AlGaPSb in P-4m2; PBEsol (remark: without LO-TO splitting); top zone-centre optical mode: 395 cm⁻¹
GeAs<sub>2</sub>S<sub>2</sub>Te<sub>2</sub> in R3m; vdW-DF3-opt1 (remark: without LO-TO splitting); top zone-centre optical mode: 264 cm⁻¹